Q: What does DFT-PBEsol give for the ordered GaP<sub>0.5</sub>As<sub>0.5</sub>(11-20) surface (space group P3m1) (thickness t = 7.8 Å)?
A: The EA is 3.88 eV.

Q: What does HSE06@PBE give for the ordered GaP<sub>0.4</sub>As<sub>0.6</sub>(100) surface (space group Imm2) (thickness t = 3.9 Å)?
A: The EA is 3.40 eV.